| crystal | symmetry | system | functional | surface energy [J m-2] |
|---|---|---|---|---|
| PtPb | P63/mmc | (10-10) surface, 15.2 Å film | PET-MAD-S 1.6 (machine-learned potential) | 0.71 |